Computed values

compound; symmetry; functional; result
LiRaSb; P63/mmc; r2SCAN+rVV10 shifted to the HSE06 gap; "no(589 nm) 3.97; refractive index n in the crystallographic c direction at λ = 589 nm 3.72"
Zr3RhCu2; Cmmm; r2SCAN; "number of electrons in occupied 4d states per Zr atom 3.1; centroid of the occupied Zr 4d PDOS (EF = 0) -2.24 eV; number of electrons in occupied 4d states per Rh atom 8.3; centroid of the occupied Rh 4d PDOS (EF = 0) -3.24 eV; number of electrons in occupied 3d states per Cu atom 9.6; centroid of the occupied Cu 3d PDOS (EF = 0) -3.31 eV"
RbNiSbF6; P3; r2SCAN+U; "mh* (ab plane) 4.3 m₀; hole eff. mass (c direction) 36 m₀"
Sc11Ni4Cu9; Cmmm; r2SCAN; "Sc-3d N(EF) per eV per Sc atom 0.84; Ni-3d N(EF) per eV per Ni atom 0.26; Cu-3d N(EF) per eV per Cu atom 0.11"
Tl2PbThSe4; P2/m; r2SCAN+rVV10; enthalpy of formation -1.1 eV atom⁻¹
CaRh3O4; Pm-3n; r2SCAN; "imaginary part of the interband dielectric function at 0.5 eV 46; imaginary part of the interband dielectric function at 0.75 eV 16; imaginary part of the interband dielectric function at 1 eV 8.2; imaginary part of the interband dielectric function at 1.25 eV 7.1; imaginary part of the interband dielectric function at 1.5 eV 7.6; imaginary part of the interband dielectric function at 2 eV 5.3"
ZrFe5; P6/mmm; r2SCAN; K0 152 GPa
GdSb2O4I; P4/mmm; r2SCAN; energy separation to the next valence band of the same spin 0.00 eV